First-principles data

Crystal & Symmetry & System & Theory & Remark & Result \\
\hline
Hg2SeTe & Pmn21 & - & LDA & doubtful: it includes the strain energy of another functional's geometry & formation energy -0.17 eV per atom \\
BaGa₄(100) surface & I4/mmm & t_film = 9.1 Å & HSE06 & - & vacuum work function 3.54 eV \\
InGaSeTe & P3m1 & nanosheet, 1 layer thick & r2SCAN+D3(BJ) & doubtful & E_vac − E_VBM 5.46 eV \\
tetragonal perovskite PbTiO₃ & - & point defect Mn_Ti, on 1 of 8 sublattice sites & r2SCAN & - & total spin moment ms of the cell 3 μB; largest atomic spin magnetic moment 2.457 μB \\
SrMgAu₅(100) surface & I4̄m2 & t_film = 7.1 Å & PBEsol & - & surface energy 1.04 J/m2 \\
CaScCuS₃ & Cmcm & - & LDA & - & calculated largest gap near EF 0.736 eV; calculated HOMO-LUMO gap 0.736 eV \\
TaSe2 & P-6m2 & Sb substituting for Ta (site 1 of 3), 1 in 12 & BEEF-vdW & doubtful: it includes the strain energy of another functional's geometry & energy of substitution 3.28 eV \\
CoPtGe₄ & R3̄m & - & r2SCAN & - & formation energy -0.16 eV per atom \\
Cr₂Co₃Ni₃ & Pmmm & point defect Fe_Ni (next to 6 Co, 4 Cr and 2 Ni), on 1 of 12 sublattice sites & PBEsol & doubtful & energy of substitution -0.13 eV \\
RuI₃ & P3̄1m & nanosheet, 1 layer thick & HSE06+D3(BJ) & - & largest atomic spin magnetic moment 0.845 μB \\
La2MoO6 & P21/c & neutral La vacancy, 36-atom cell, from the pure elements & r2SCAN & - & formation energy E_f 12.53 eV \\
Ba₃NiGe₂O₈ & P3̄m1 & - & vdW-DF-cx & - & largest atomic spin magnetic moment 1.571 μB \\
Mg₃ZnW₄N₈ & C2/m & - & PBEsol & - & formation energy -0.92 eV per atom \\
Hf3TiPt18In2 & I4mm & - & PET-OMAD-S (machine-learned potential) & - & transverse sound velocity vt of the polycrystalline aggregate 2.200 km s⁻¹; θD from elastic constants 293.0 K \\
Cd₄HgS₃Te₂ & Cm & point defect Hg_Cd⁰ (next to 3 S and 1 Te), 30-atom supercell, referenced to the pure elements & PBEsol+D3 & doubtful: it includes the strain energy of another functional's geometry & formation energy E_f 0.51 eV \\
Fe₂CoPt(100) surface & I4̄m2 & t_film = 7.2 Å & PBEsol & - & total magnetic moment per atom 1.95 μB/atom \\